Simulation summary

- GaP (gallium monophosphide), Ti-for-Ga substitution (TiGa), charge -1, spin 1, about Td symmetry, nucleus: Ti with 4 P at 2.45 Å, part of the defect and with the most spin: r2SCAN on HSE06 geometries Voronoi spin population of the atom 1.521 electrons
- Al1 N1 Ti2 [P63/mmc, #194], MAX-phase structure, in shear on (0001) along [1-100], other stresses relaxed: RPBE shear force per unit deformed area at 1.4% shear strain 1.71 GPa, shear force per unit deformed area at 3.5% shear strain 4.20 GPa, shear force per unit deformed area at 7% shear strain 7.92 GPa, shear force per unit deformed area at 8.8% shear strain 9.40 GPa, shear force per unit deformed area at 10.5% shear strain 10.5 GPa, shear force per unit deformed area at 12.2% shear strain 11.0 GPa
- W diffusion along the symmetric tilt grain boundary of hcp Ru with boundary plane (20-21) and tilt axis [1-210]: DFT-PBEsol (remark: the same calculation in r2SCAN missed its lab check) E(substitutional W) − E(most stable W state there) 0.00 eV, substitutional tungsten–ruthenium vacancy pair energy relative to the most stable tungsten state there 2.04 eV
- amorphous gallium zinc oxide with an atomic Ga:Zn ratio of 5:1, O atom (bonded to 3 Ga and 1 Zn at 1.83 to 2.44 Å), defect-free, quenched sample 3: DFT-r2SCAN (remark: such values missed their lab check; a learned potential made the glass) ¹⁷O quadrupolar coupling constant C_Q 4.25 MHz, quadrupolar asymmetry parameter η_Q 0.35
- hydroxyl-terminated bixbyite Y2O3(111) (3.1 bridging OH nm⁻²) with an additional 1.0 HCl nm⁻² adsorbed, 1.94 nm² cell: r2SCAN+rVV10 (remark: a rebuilt layer, which a real surface needn't reach) number of cleaved back bonds in the supercell 2
- amorphous HfO2 with 6.7 OH per nm², then modified (added HCl: 0.8 per nm²), recoil ejection of HfCl from the surface, kick along the outward normal to the group HfCl as a whole, which has 6 Hf-O bonds to the surface and whose Hf lies 3.26 Å below the highest atom, 1.19 nm² cell at 0 K, one trajectory after a recoil of 20.41 eV, the departing fragment being the kicked atoms with any ligands that hung on them, less any that have broken away: r2SCAN molecular dynamics (remark: may be off, as the trajectory didn't conserve energy well; a learned potential made the glass) upward displacement of the departing fragment at t = 328.33 fs 6.51 Å
- Sn segregated at the Σ7 (321)[-111] symmetric tilt grain boundary in fcc Rh, substituting on the most compressed Rh site, one solute atom per 0.81 nm²: DFT-r2SCAN (remark: this method missed its lab check) solute segregation energy, referenced to a substitutional site in bulk Rh (negative values favour segregation) 0.14 eV
- amorphous gallium zinc oxide with an atomic Ga:Zn ratio of 2:1, O atom (bonded to 2 Ga and 1 Zn at 1.85 to 1.99 Å), defect-free, quenched sample 5: HSE06 on r2SCAN geometries (remark: such values missed their lab check; a learned potential made the glass) ¹⁷O quadrupolar coupling constant C_Q 5.97 MHz